DFT results

formula & case & theory & remark & thermodynamic transition level ε(+2/0) relative to the valence band maximum of amorphous ZrO$_2$ [eV] \\
\hline
oxygen vacancy with 2 incorporated fluorine atoms near the interface of amorphous ZrO$_2$ on amorphous Al$_2$O$_3$ & distance from interface 1 into the amorphous Al$_2$O$_3$: 0.1 Å & DFT (r2SCAN) & one site in one model; the glass itself may hold the carrier; a nearby site is lower; a lower state of another sort isn't counted; includes a wider rearrangement of the stack; involves a charge at which the stack's own anions bond to each other; its depth differs with its charge; the same calculation in HSE06 missed its lab check & 0.08 \\